DFT results

Q: What does r2SCAN give for an H atom (neighbours Zn at 1.71 Å (which has 3 O), Zn at 1.74 Å (4 O); nearest O at 2.50 and 2.61 Å) at interstitial H (charge -1; as H on metal; nearest metals Zn at 1.7 Å, Zn at 1.7 Å, In at 2.7 Å, In at 3.2 Å and Zn at 3.4 Å) in amorphous In-Ga-Zn-O (In:Ga:Zn = 2:1:2) (remark: such values missed their lab check, which had only other elements; a learned potential made the glass; usually not the lowest form at this charge)?
A: The quadrupole coupling C_Q of ²H is 0.036 MHz and the field-gradient asymmetry η is 0.88.

Q: What does BEEF-vdW on rescaled rev-vdW-DF2 geometries give for W in place of one Si atom 5.1 Å below the Si-terminated PtSi(011) surface (axes b < a < c) (remark: the same calculation in rev-vdW-DF2 missed its lab check on pure metals)?
A: The substitution energy (W taken from solid W, Si returned to solid Si) is 3.53 eV.

Task: estimate the r2SCAN+rVV10 result for the reaction Si-H* + MoO2Cl2 → Si-MoO2Cl* + HCl at a full inhibitor layer of butylphosphonic acid (bound by BuPO3H2 + H* → PC4H10O3* + H2; 5.1 per nm²), less one molecule per cell, on silicon (100) surface, 2×1 dimer reconstruction, with one hydrogen atom on each dimer atom (lateral cell area: 1.18 nm²) (remark: not checked against measurements; the separated products may be too high).
Answer: reaction energy (from the separated reactants to the separated products) 1.09 eV

Q: What does LAK on r2SCAN geometries give for a Zn atom (bonded to 4 O; 3.34 Å from the defect) at interstitial H (charge -1; as H on metal; nearest metals In at 1.9 Å, In at 2.0 Å, Zn at 2.2 Å, Ga at 3.2 Å and Zn at 3.3 Å) in reduced-density amorphous InGaZnO₄ (ρ = 5.53 g cm⁻³) (remark: such values missed their lab check; a learned potential made the glass; usually not the lowest form at this charge)?
A: The quadrupole coupling C_Q of ⁶⁷Zn is 42.7 MHz.

Task: estimate the r2SCAN+rVV10+SOC result for Ni_ad on free-standing ML 2H-MoSe₂ (remark: such values missed their lab check).
Answer: transition level above valence band (+1/0) -0.13 eV, transition level below conduction band (+1/0) 1.60 eV and transition level relative to the vacuum level (+1/0) -5.62 eV

Task: estimate the RPBE//rev-vdW-DF2 result for the reaction C5H6* → C5H5* + H* on the Ir(211) surface.
Answer: activation barrier from the adsorbed reactant 0.89 eV and energy of the transition state relative to the gas-phase reactant -1.21 eV

Task: estimate the RPBE//rev-vdW-DF2 result for the elementary step CH₃NHC* + * → CH₂NHC* + H* on CoSi₂(111) with Si termination.
Answer: activation barrier from the adsorbed reactant 1.78 eV

Q: What does r2SCAN+rVV10//rev-vdW-DF2 give for the reaction SiCl3N(C(CH3)(NCH3))(CH3)* → SiCl2N(C(CH3)(NCH3))(CH3)* + Cl* on Si-terminated NiSi2(111) (remark: not checked against measurements; a lower, chelated state may have been missed)?
A: The reaction energy (each species adsorbed separately) is -1.30 eV.

Task: estimate the r2SCAN result for the Σ59 (553)[1-10] symmetric tilt grain boundary in CsCl-type IrAl (remark: not checked against measurements).
Answer: work of separation 3.42 J/m²

Q: What does ωB97M-V//PBE0-D3(BJ) give for gaseous NiCl2(NCMe) (NCMe: acetonitrile)?
A: The ground-state spin multiplicity is 3.

Task: estimate the ωB97M-V//ωB97X-D3(BJ) result for the gas-phase dissociative ionization e⁻ + PdMe → Pd + CH3⁺ + 2 e⁻ (remark: not checked against measurements).
Answer: thermochemical threshold energy at 0 K 11.40 eV

Task: estimate the r2SCAN with half a core hole result for an O atom (neighbours In at 2.04 Å (which has 5 O), In at 2.07 Å (5 O), In at 2.08 Å (5 O)) in amorphous In-Ga-Zn-O (In:Ga:Zn = 3:1:2) (melt-quench model no. 3, without defects, 1 eV smearing, energy calibration from the experimental ZnO peak position) (remark: such values missed their lab check; a learned potential made the glass).
Answer: onset of the O K-edge absorption (where the cross-section reaches 0.25 Mb) 531.41 eV, centroid of the O K-edge absorption (over 528 to 548 eV) 538.62 eV, peak energy of the O K-edge absorption (1st of 3 peaks) 533.5 eV, peak energy of the O K-edge absorption (2nd of 3 peaks) 536.5 eV and peak energy of the O K-edge absorption (3rd of 3 peaks) 546.5 eV

Q: What does r2SCAN+rVV10 give for a single Cu adatom on monolayer MoS2 under 3% of biaxial tension (remark: this method missed its lab check on barriers; may depend on the cell and k-mesh)?
A: The hopping diffusion barrier in the easiest direction is 0.445 eV.

Task: estimate the PBE0-D3(BJ)/SMD//B3LYP-D4 with no outer waters result for the aqueous conversion of [BiF3(H2O)2] (distorted square pyramidal, singlet) to [BiF3] (trigonal pyramidal, singlet) (liquid water as the balancing species) (remark: not checked against measurements).
Answer: standard Gibbs energy change at 25 °C -1.2 kJ/mol

Q: What does PBEsol on HSE06 geometries give for an aluminum substitutional on hafnium (AlHf) in HfO₂ in Pca2₁, no. 29 (charge +1, spin 1, about C1 symmetry, nucleus: O with 1 Al at 1.94 Å and 3 Hf at 2.14 to 2.39 Å, 2.68 Å from the atom with the most spin) (remark: a lower, rearranged state exists; the electron may be partly the host's own)?
A: The isotropic ¹⁷O hyperfine coupling a is -1.08 MHz, the axial ¹⁷O hyperfine coupling b (A∥ = a + 2b) is -4.18 MHz and the net spin on the atom (in its Voronoi cell) is 0.053 electrons.

Task: estimate the HSE06 ΔSCF on r2SCAN geometries result for an O atom (neighbours In at 2.10 Å (which has 5 O), In at 2.19 Å (6 O), In at 2.27 Å (6 O), In at 2.33 Å (6 O)) in amorphous In-Ga-Zn-O (In:Ga:Zn = 4:1:1) (pristine structure from quench run 2) (remark: not checked against measurements; a learned potential made the glass).
Answer: core-level O 1s binding-energy shift (relative to its element's mean in the defect-free film) -0.09 eV

Q: What does optB88-vdW//r2SCAN+rVV10 give for the reaction Ru(EtCp)(NC4H4) → C11H12NRu* + H* (by C-H scission; Ru(EtCp)(NC4H4) = (ethylcyclopentadienyl)(pyrrolyl)ruthenium) at a full inhibitor layer of (dimethylamino)trimethylsilane (bound by SiMe3(NMe2) → SiC5H14N* + ½ H2; 1.9 per nm²) on bare Ru(0001) (1.57 nm² cell) (remark: not checked against measurements; the inhibitors move aside, over an unknown barrier; the top may be a constrained point on the way into the layer)?
A: The transition-state energy (relative to the separated reactants) is -0.40 eV and the shift of the transition-state energy by the inhibitor (inhibited less uninhibited surface, each at its best site) is 2.53 eV.

Q: What does ωB97M-V//ωB97X-D3(BJ) give for gaseous SiBr3I (name: tribromoiodosilane)?
A: The change in the cation's energy on relaxing from the neutral's geometry is -0.42 eV and the change in the anion's energy on relaxing from the neutral's geometry is -1.12 eV.

Task: estimate the r2SCAN on r2SCAN+rVV10 geometries result for a surface O atom (bonded to H and Al, and to In of the adsorbate; 0.1 Å below the adsorbate-free surface's top heavy atom) beside reacted InMe3 (split into C2H6In (on O) and CH3 (on Al)) on amorphous Al₂O₃ surface at a coverage of 7.2 OH per nm² (at a coverage of 0.90/nm²) (remark: one small patch, and a learned potential made the glass; the surface is metastable, as it has a lower form; other products may be lower).
Answer: Bader charge of O (ground state) -1.43 e and Bader charge of O (with the core hole, counting its charge) -0.84 e

Task: estimate the r2SCAN+rVV10 result for the etch step CH3Cl(g) → CH3 (on 1 Ir) + Cl (on 1 Ir) (CH3Cl breaking its C-Cl bond) on bare IrO2(110) (1.20 nm² cell).
Answer: zero-point correction to the activation barrier (from the adsorbed state) -0.10 eV, zero-point correction to the transition-state energy (relative to the separated reactants) -0.04 eV, zero-point correction to the adsorption energy before reaction 0.06 eV and zero-point correction to the reaction energy (from the separated reactants to the product) 0.04 eV

Q: What does r2SCAN+rVV10 give for W(CO)₆ on an initially clean (110) surface of NiAl (coverage 1.08 × 10¹⁴ cm⁻², molecular state) (remark: at best metastable, as a reacted form is lower in r2SCAN+rVV10)?
A: The net Bader charge on the adsorbate is -1.47 e and the work function change on adsorption is -0.10 eV.

Q: What does rev-vdW-DF2//r2SCAN+rVV10 give for the etch step *Ga + *OH + HF(g) → *Ga-F + H2O(g) (HF turning OH into H2O) on GaN(0001) with 75% of the surface Ga atoms terminated by OH and 25% by H₂O (lateral cell area of 1.05 nm²) (remark: not checked against measurements; a higher saddle may lie on the way; the polar slab has an unscreened field; the saddle covers only a later part of the step; the saddle covers only part of the step; the surface is metastable, as it has a lower form)?
A: The reverse barrier (from the adsorbed products) is 0.06 eV.

Task: estimate the ωB97M-V//ωB97X-D3(BJ) result for the gas-phase ion-pair formation e⁻ + SiHClI → SiHI⁺ + Cl⁻ + e⁻ (remark: not checked against measurements).
Answer: thermochemical threshold energy at 0 K 8.45 eV

Task: estimate the r2SCAN+rVV10 result for polar orthorhombic (Pca21) HfO₂ with Al on 6.25% of the cation sites and compensating vacancies on 1.56% of the O sites (Hf₃₀Al₂O₆₃ SQS (one configuration), (111) film, in-plane strain +1% biaxial, single domain, long axis labelled 1, polarization axis labelled 3 with its sense taken from the fluorite parent).
Answer: clamped-ion piezoelectric constant e33 0.54 C/m², internal-strain part of the piezoelectric constant e33 -1.88 C/m² and clamped-ion elastic constant C33 452 GPa

Q: What does r2SCAN+rVV10 give for charge-compensated Sr-doped tetragonal ZrO₂ (P42/nmc) with Sr on 6.25% of cation sites and vacancies on 3.12% of O sites (lattice-matched to the polar phase's (111) plane under +2% biaxial strain, own minimum-energy orientation, cation disorder from a single Zr₃₀Sr₂O₆₂ SQS) (remark: the tetragonal cell is distorted, and is tetragonal only on average)?
A: The volume per cation site is 34.73 Å³ and the mean in-plane stress (positive if tensile) is 3.9 GPa.

Q: What does ωB97M-V/C-PCM//B3LYP-D4 give for the aqueous reaction HF + SiH(SiH3)(OSiH3)2 → SiHF(OSiH3)2 + SiH4 (undissociated molecules at 1 mol/L in pure water, no explicit solvent) (remark: checked against only a few measurements)?
A: The Gibbs energy of reaction at 25 °C is -168.5 kJ/mol.

Q: What does ωB97M-V//ωB97X-D3(BJ) give for gaseous Co(NO) (name: nitrosylcobalt) (remark: the triplet is spin-contaminated, so the true gap may differ much; a ground state's spin is unsure; spin-contaminated; lacks the spin-orbit correction)?
A: The electronic energy of the triplet relative to the singlet is 0.31 eV.

Task: estimate the r2SCAN+rVV10 result for the reaction Si-O + H2 → Si-H + H-O of one molecule with one Si-O bond in porous OSG (SiCOH) network of composition Si₂₇C₁₈O₄₅H₅₄ with three Si atoms for every two methyl groups (one typical bond, r = 1.63 Å, θ(Si–O–Si) = 133°, nearest neighbors of attacked Si: 3 O and 1 C, of leaving O: 2 Si) (remark: this method missed its lab check on reaction energies; the glass is a bond-switching model).
Answer: free energy of reaction (each gas at 1 bar, 25 °C) 1.81 eV, free energy of reaction (each gas at 1 bar, 400 °C) 2.28 eV and free energy of reaction (each gas at 1 bar, 900 °C) 2.91 eV

Task: estimate the r2SCAN+rVV10 result for In(acac)3 adsorbed on bare β-Ga2O3(010) (coverage 0.49 × 10¹⁴ cm⁻², molecular state) (remark: partly dissociated, with a bond stretched by over 18%; the surface is metastable, as it has a lower form).
Answer: deformation energy of the surface 2.46 eV, deformation energy of the adsorbate 5.88 eV, interaction energy of the deformed adsorbate and surface -14.00 eV and nonlocal dispersion term of the adsorption energy -1.37 eV

Task: estimate the B2GP-PLYP-D3(BJ)//ωB97X-D3(BJ) result for the gas-phase dissociation AlH2(NEt2) → AlH(NEt2) + H (remark: not checked against measurements).
Answer: bond dissociation energy at 0 K 3.57 eV

Q: What does DD-PBE0 on HSE06 geometries give for the nitrogen–boron complex (NC–BC) in 4H-SiC in P6₃mc, no. 186 (4H polytype, charge +1, spin 1/2, on the hexagonal site of C and the quasi-cubic site of C, about C1 symmetry, nucleus: B with 4 Si at 1.92 to 2.00 Å, part of the defect and with the most spin)?
A: The isotropic ¹¹B hyperfine coupling a is 8.14 MHz, the axial ¹¹B hyperfine coupling b (A∥ = a + 2b) is 21.2 MHz, the quadrupole coupling eQVzz/h of ¹¹B is 1.81 MHz and the net spin on the atom (in its Voronoi cell) is 0.298 electrons.

Q: What does PBE0-D3(BJ) give for the gas-phase reaction HfCl3(NHEt) → HfCl3 + NHEt (remark: not checked against measurements)?
A: The bond dissociation enthalpy at 298 K is 411.6 kJ/mol and the reaction entropy at 298 K and 1 bar is 167 J/(mol K).